Q: What does PBEsol ΔSCF on r2SCAN+rVV10 geometries give for a surface Hf atom (bonded to 6 O, and to N of the adsorbate; 0.9 Å below the adsorbate-free surface's top heavy atom) beside the adsorbed product of the step O-H* + Hf(NEtMe)4 → O-Hf(NEtMe)3* + HNEtMe on hydroxylated monoclinic HfO2(001) surface (7.6 bridging OH/nm²) (coverage 0.95 per nm²) (remark: its lab check passed, but had no case like this; its calibration, in a metal, may not carry over; the product may have lower forms; less sure for a transition metal in a compound)?
A: The EB(Hf 4f7/2) (adsorbate-free surface E_vac = 0, calibrated to one experimental line) is 20.97 eV.